Computed values

HSE06@PBE gives the (110) face of tetragonal O4SiSn [I41/amd, no. 141] (11.6 Å slab) an electron affinity of 5.9 eV. GGA-PBEsol predicts that the (0001) surface of Cu3Sn [P63/mmc] (6.4 Å film) has a density of states within about 0.2 eV of the Fermi level of 0.393 states/eV per atom.